{"formula": "HBr on hydroxylated monoclinic ZrO₂(001) with 7.5 bridging OH per nm²", "case": "molecular adsorption, coverage 0.93 nm⁻²", "xc": "ωB97M-V//r²SCAN+rVV10", "remark": "not checked against measurements; at best metastable, as a reacted form is lower in r2SCAN+rVV10", "adsorption energy (negative if bound) [eV]": -0.34}